Calculated properties

| Crystal | Space group | Method | Result |
|---|---|---|---|
| ZnZrNb2O8 | P2 | HSE06 | electronic part of the relative permittivity (ε_el) 4.74; refractive index (RI) 2.18; linear birefringence 0.134; below-bandgap Fresnel reflectance 0.137; optical polarizability 18.5 Å³ per formula unit |
| Li2ZrTeO6 | R3 | r2SCAN | electronic part of the relative permittivity (ε_el) 3.97; lattice contribution to the static dielectric constant 15.7; refractive index (RI) 1.99; linear birefringence 0.041; below-bandgap Fresnel reflectance 0.110; optical polarizability 12.7 Å³ per formula unit |
| Ca2MgSe3 | Immm | r2SCAN | electronic part of the relative permittivity (ε_el) 5.35; lattice contribution to the static dielectric constant 18.8; refractive index (RI) 2.31; linear birefringence 0.006; below-bandgap Fresnel reflectance 0.157; optical polarizability 20.6 Å³ per formula unit |
| Sr3MgGeN4 | Pnna | r2SCAN | electronic part of the relative permittivity (ε_el) 5.29; lattice contribution to the static dielectric constant 10.7; refractive index (RI) 2.30; linear birefringence 0.039; below-bandgap Fresnel reflectance 0.155; optical polarizability 20.7 Å³ per formula unit |